## Y2Pd2Au in P4/mbm, (100) surface, 3.7 Å film
LDA results
remark: doubtful
density of electronic states g(E) within roughly 0.2 eV on either side of the Fermi level: 1.015 states/eV per atom

## KRhTe2 in R-3m, Pb substituting for Rh, 1 in 7
r²SCAN+rVV10 results
substitutional energy: 0.91 eV